{"compound": "Al7C3N3", "space_group": "P6_3mc, No. 186", "system": "at 300 K", "method": "r²SCAN", "cubic anharmonic force as a percentage of the harmonic force at classical thermal displacements": 13, "4ph percentage of the scattering rate of heat-carrying modes": 4, "coherence contribution to lattice thermal conductivity in percent": 1}
{"compound": "YAsTe", "space_group": "Pnma, No. 62", "system": "at 300 K", "method": "r²SCAN+rVV10", "cubic anharmonic force as a percentage of the harmonic force at classical thermal displacements": 16, "4ph percentage of the scattering rate of heat-carrying modes": 5, "coherence contribution to lattice thermal conductivity in percent": 2}
{"compound": "WNbBa2N5", "space_group": "Cmc2_1, No. 36", "system": "at 600 K", "method": "r²SCAN", "cubic anharmonic force as a percentage of the harmonic force at classical thermal displacements": 21, "4ph percentage of the scattering rate of heat-carrying modes": 12, "coherence contribution to lattice thermal conductivity in percent": 17}
{"compound": "Zn4Te3Se", "space_group": "P-43m, No. 215", "system": "at 300 K", "method": "r²SCAN+rVV10", "cubic anharmonic force as a percentage of the harmonic force at classical thermal displacements": 21, "4ph percentage of the scattering rate of heat-carrying modes": 18, "coherence contribution to lattice thermal conductivity in percent": 2}
{"compound": "CdSiN2", "space_group": "Pna2_1, No. 33", "system": "at 300 K", "method": "r²SCAN", "cubic anharmonic force as a percentage of the harmonic force at classical thermal displacements": 13, "4ph percentage of the scattering rate of heat-carrying modes": 5, "coherence contribution to lattice thermal conductivity in percent": 1}
{"compound": "NbCu3SeS3", "space_group": "R3m, No. 160", "system": "at 300 K", "method": "r²SCAN", "cubic anharmonic force as a percentage of the harmonic force at classical thermal displacements": 19, "4ph percentage of the scattering rate of heat-carrying modes": 9, "coherence contribution to lattice thermal conductivity in percent": 2}
{"compound": "CrCuAgF6", "space_group": "C2/c, No. 15", "system": "at 300 K", "method": "r²SCAN+U", "cubic anharmonic force as a percentage of the harmonic force at classical thermal displacements": 21, "4ph percentage of the scattering rate of heat-carrying modes": 17, "coherence contribution to lattice thermal conductivity in percent": 29}
{"compound": "TbSF", "space_group": "P4/nmm, No. 129", "system": "at 600 K", "method": "r²SCAN", "cubic anharmonic force as a percentage of the harmonic force at classical thermal displacements": 20, "4ph percentage of the scattering rate of heat-carrying modes": 11, "coherence contribution to lattice thermal conductivity in percent": 10}